Formula & Symmetry & Method & Width of the hyperbolic range of photon energy [eV] & Chroma C* & Lightness L* & Redness a* & Yellowness b* & Least plasma energy over polarisations [eV] \\
\hline
Sc5N4H & I4/m & r²SCAN & 0.00 & 13 & 54 & 11 & 7 & 2.70 \\
magnesium iridium gold antimonide Mg$_2$IrAuSb$_2$ & P$\bar{4}$m2 & r2SCAN+rVV10 & 0.00 & 17 & 62 & 16 & -3 & 3.77 \\
Cu$_2$Y$_7$P$_3$S$_5$ & P3m1 & r²SCAN & 0.02 & 7 & 60 & 6 & 4 & 1.91 \\
dysprosium nickel germanide Dy$_3$NiGe$_2$ & Pnma & r²SCAN & 0.00 & 4 & 74 & 0.00 & 4 & 1.21 \\
Li19Cu2Zn3Si8 & P-6m2 & r²SCAN & 0.74 & 4 & 65 & -2 & -4 & 0.59 \\
Bi2Te3-type In$_2$Te$_3$ & - & r²SCAN & 0.00 & 6 & 76 & -1 & -6 & 2.47 \\
CuPb2 & P42/mnm & r²SCAN & 0.00 & 3 & 90 & -2 & 3 & 6.58 \\
lanthanum telluride LaTe$_3$ & Cmcm & r²SCAN & 1.90 & 25 & 72 & 15 & 21 & 0.44 \\